DFT results

At the SOGGA11 level, neptunium [P4/nmm] (+2.4% biaxial strain in the (001) plane) (remark: without LO-TO splitting) shows a highest Γ-point phonon frequency of 168 cm^-1. According to GGA-PBEsol, CTa2Zn2 [R-3m] (remark: without LO-TO splitting) has a highest Γ-point phonon frequency of 700 cm^-1. At the CHGNet 0.3.0 (machine-learned potential) level, an atomically thin sheet of HfS2Te2Zr (+1.5% uniaxial strain in its plane, at right angles to a shortest lattice vector) (remark: without LO-TO splitting) shows a highest Γ-point phonon frequency of 237 cm^-1. According to HSE06+D3(BJ), C4H5N3O2 [P1] (at 3 GPa) (remark: without LO-TO splitting) has a highest Γ-point phonon frequency of 3286 cm^-1. According to GGA-PBEsol, IrTa [Pm-3m] (remark: without LO-TO splitting) has a highest Γ-point phonon frequency of 74 cm^-1. According to PET-OMat-S (machine-learned potential), Cd2HgS4Sn [I-42m] (remark: without LO-TO splitting) has a highest Γ-point phonon frequency of 253 cm^-1. According to r²SCAN, hcp hafnium metal (remark: without LO-TO splitting) has a highest Γ-point phonon frequency of 93 cm^-1. At the PET-MAD-S 1.6 (machine-learned potential) level, Bi2HfP2Ti3 [P3m1] (remark: without LO-TO splitting) shows a highest Γ-point phonon frequency of 400 cm^-1. According to MACE-MPA-0 (machine-learned potential), C2HfNb3P2 [P3m1] (remark: without LO-TO splitting) has a highest Γ-point phonon frequency of 522 cm^-1. At the PET-OMat-S (machine-learned potential) level, GeIn2SnTe4 [P2/m] (remark: without LO-TO splitting) shows a highest Γ-point phonon frequency of 132 cm^-1. At the BEEF-vdW level, LuMg2O6Sb [R3] (remark: without LO-TO splitting) shows a highest Γ-point phonon frequency of 664 cm^-1. At the PET-OMat-S (machine-learned potential) level, GaNiSc [P-62m] (remark: without LO-TO splitting) shows a highest Γ-point phonon frequency of 248 cm^-1.